First-principles data

| formula | case | functional | remark | Bader charge of K at the transition state of migration [e] | net spin moment at the migration saddle point [Bohr magnetons] | nearest-neighbor distance of K at the transition state of migration [Å] | transition-state strain energy of the glass matrix for migration [eV] |
|---|---|---|---|---|---|---|---|
| added K atom in borophosphosilicate glass, 3 B + 2 P per 14 Si | charge state q = +1, arithmetic mean over cells | r2SCAN | the glass is a bond-switching model | 0.89 | 0 | 2.48 | 0.86 |